Computed values

Task: estimate the r2SCAN result for bismuth at the sigma-3 (110) CSL twist boundary of body-centred cubic Mo (solute on the Mo site 1.2 Å away from the interface plane, boundary area of 0.84 nm² per solute atom) (remark: this method missed its lab check).
Answer: impurity segregation energy with respect to the substitutional position in bulk Mo (negative = attractive) -0.32 eV

Task: estimate the r2SCAN+rVV10 result for an adsorbed Nb2 cluster on the basal plane of monolayer 1T-HfS2 (most favorable lying-down configuration).
Answer: minimum Nb–Nb distance within the cluster 3.05 Å, closest contact with a surface S atom 2.34 Å, sum of the Bader charges of the cluster atoms 1.78 e, total Hirshfeld spin moment of the cluster 1.4 μB and adhesion energy relative to the free cluster frozen in its supported geometry (positive = bound) 7.49 eV

Q: What does rev-vdW-DF2 give for an ordered monolayer of the thiol C12H26S (R-SH → RS* + ½ H2, R = dodecyl) on bare RuAl(110) (remark: not checked against measurements; r2SCAN+rVV10's magnetism here may be an artefact; a small difference, which magnifies errors)?
A: The energy change per molecule added on taking the packing density from 3.19 to 3.99 per nm² (negative if energy is released) is -3.8 eV and the energy change per molecule added on taking the packing density from 3.99 to 5.32 per nm² (negative if energy is released) is -2.3 eV.

Task: estimate the r2SCAN on HSE06 geometries result for a pair made of substitutional bismuth and a vacancy in diamond cubic silicon (charge -1, spin 1, about C3v symmetry, nucleus: Si with 4 Si at 2.36 Å, 3.91 Å from the atom with the most spin, mean of 3 alike).
Answer: spin density integrated over the atom's Voronoi cell 0.022 electrons

Q: What does transition-state theory on RPBE//r2SCAN+rVV10 give for the ligand transfer F* + GeCl4 → Cl* + GeFCl3, which hands Cl to a top Si atom (originally bonded to 3 N and 1 F) on (0001) surface of β-Si3N4 covered with 6.0 F/nm² and 6.0 NH/nm² (periodic surface cell, 1.50 nm² in area) (remark: r2SCAN+rVV10 missed its lab check on barriers)?
A: The log10 of the gas-surface reaction rate per open site in s⁻¹ at 1 Torr and 150 °C, gas phase as the initial state is -37.3, the log10 of the gas-surface reaction rate per open site in s⁻¹ at 1 Torr and 250 °C, gas phase as the initial state is -30.0 and the log10 of the gas-surface reaction rate per open site in s⁻¹ at 1 Torr and 350 °C, gas phase as the initial state is -25.0.

Q: What does HSE06 give for a pair made of chlorine incorporated on the carbon sublattice and vanadium incorporated on the silicon sublattice in 4H-silicon carbide (on the quasi-cubic site of C and the quasi-cubic site of Si, net spin 3 μB at charge +1 and 2 μB at charge 0) (remark: the spin is unsure; depends on the cell's size; such energies were too low in their lab check)?
A: The vertical PL energy, conduction band electron captured by the defect at q = +1 is 0.19 eV, the vertical optical transition energy for electron ionization at q = 0 is 0.93 eV, the vertical emission energy for recombination of a valence band hole with the defect in charge state 0 is 2.21 eV and the vertical excitation energy from the VBM to the defect level, initial charge state +1 is 2.95 eV.

Q: What does ωB97X-D3(BJ) give for the transition state of the gas-phase abstraction Rh(cod)Cp + F → Rh(cyclo[CH2CH2CHCHCH2CHCHCH])Cp + HF (doublet path; cod: 1,5-cyclooctadiene)?
A: The imaginary frequency ν‡ (absolute value) is 1440 cm⁻¹, the Rh–F distance for the extra bond between the two reactants is 2.78 Å, the MBO of the extra Rh–F bond between the two reactants is 0.19, the Hirshfeld partial charge summed over the first reactant's atoms is 0.40 e and the net unpaired spin population on the atoms from the first reactant is 0.94.

Task: estimate the RPBE-D3//r2SCAN+rVV10 result for SiHCl3 adsorbed on fluorinated rutile SnO2(110), with 4.7 terminal F and 4.7 bridging F per nm² (coverage 0.78 per nm², intact) (remark: not checked against measurements; depends on the slab's thickness; at best metastable, as a reacted form is lower in r2SCAN+rVV10).
Answer: adsorption energy (negative if bound) -0.33 eV

Q: What does r2SCAN give for the •Ga≡As3 defect near the Al2O3/In0.5Ga0.5As(110) interface (1.2 Å into the In0.5Ga0.5As from interface 1, the upper (110) face of In0.5Ga0.5As against Al2O3, total charge +1, reaction: Ga-H + H in a bond of the channel → bare Ga + H2) (remark: one path at one site in one model; the bonds that change differ from those named; the reactants have a lower arrangement; not checked against measurements)?
A: The forward reaction barrier is 0.72 eV and the reaction energy is -0.51 eV.

Q: What does r2SCAN + T-matrix give for molybdenum incorporated on the indium sublattice in c-indium(III) oxide (In position of site symmetry C2, defect charge +3) (remark: not checked against measurements; the defect's scattering is probably a little low; a charged defect's resonance can depend on the cell's size)?
A: The frequency of the lowest phonon-scattering resonance, sharp or broad, determined from scattering phase shifts is 4.0 THz.

Q: What does r2SCAN give for a P vacancy near the Al2O3/In-terminated InP(001) interface (7.9 Å into the InP from interface 2, the lower cation-terminated (001) face of InP against Al2O3, at a site bonded to 4 In) (remark: one site in one model; the same calculation in HSE06 missed its lab check)?
A: The spacing of the (q/q−1) and (q+1/q) charge transition levels, U_eff = ε(q/q−1) − ε(q+1/q), at q = +2 is -0.28 eV, the spacing of the (q/q−1) and (q+1/q) charge transition levels, U_eff = ε(q/q−1) − ε(q+1/q), at q = +1 is 0.93 eV, the spacing of the (q/q−1) and (q+1/q) charge transition levels, U_eff = ε(q/q−1) − ε(q+1/q), at q = 0 is -0.18 eV and the spacing of the (q/q−1) and (q+1/q) charge transition levels, U_eff = ε(q/q−1) − ε(q+1/q), at q = -1 is 0.84 eV.

Q: What does ωB97M-V//ωB97X-D3(BJ) give for gaseous Fe(CO)4(NCMe) (name: (acetonitrile)tetracarbonyliron) (remark: not checked against measurements; the double hybrid and the other functionals disagree; the ion may have a lower form)?
A: The AEA (anion consists of loosely bound fragments) is 1.51 eV.